Computed values

## amorphous InGaZnO4 with a low mass density of 5.53 g cm⁻³, O atom (of a hydroxyl; neighbours In at 2.13 Å (which has 5 O), In at 2.16 Å (6 O); H at 0.982 Å; 0.98 Å from the defect) at interstitial H (charge -1; as a hydroxyl; nearest metals Zn at 2.3 Å, In at 2.5 Å, In at 2.6 Å, In at 3.0 Å and Ga at 3.5 Å)
r2SCAN results
remark: such values missed their lab check; a learned potential made the glass; metals trap two of the electrons, and in HSE06 such forms are almost never as stable as charge +1; includes a lasting rearrangement of the glass
quadrupole coupling C_Q of ¹⁷O: -5.49 MHz
field-gradient asymmetry η: 0.80